Computed values

When RbAuC$_{2}$ [P4/mmm] (-1.5% strain applied along the [001] axis) is calculated with r2SCAN, the lowest zone-centre optic mode frequency (negative when imaginary) is 30.95 cm-1, the ε$_{∞}$ (isotropic average) is 3.908, the long-wavelength refractive index n$_{∞}$ averaged over polarisation directions is 1.977 and the extraordinary minus ordinary refractive index is 0.906. When RbPSSe2 [Immm] is calculated with r2SCAN, the lowest zone-centre optic mode frequency (negative when imaginary) is 30.81 cm-1. When Ti4SiO [P2/m] is calculated with LDA, the lowest zone-centre optic mode frequency (negative when imaginary) is 61.53 cm-1. When Nb5Ni [Cmmm] (at 20 GPa) is calculated with HSE06, the lowest zone-centre optic mode frequency (negative when imaginary) is 102.5 cm-1. We ran r2SCAN on Sr$_{2}$AuBiO$_{6}$ [C2/m] ((010) biaxial strain, ε = +0.8%) and found that its lowest zone-centre optic mode frequency (negative when imaginary) is 81.30 cm-1, its ε$_{∞}$ (isotropic average) is 4.951 and its long-wavelength refractive index n$_{∞}$ averaged over polarisation directions is 2.225. We ran PET-OMat-S (machine-learned potential) on BaMoAsO$_{6}$ [P312] and found that its lowest zone-centre optic mode frequency (negative when imaginary) is 92.12 cm-1. When Ag$_{2}$ScF$_{5}$ [Immm] is calculated with PET-MAD-S 1.6 (machine-learned potential), the lowest zone-centre optic mode frequency (negative when imaginary) is 71.23 cm-1. We ran r2SCAN on In$_{2}$GaAlP$_{4}$ [P3m1] (pressure: 4 GPa) and found that its lowest zone-centre optic mode frequency (negative when imaginary) is 45.03 cm-1.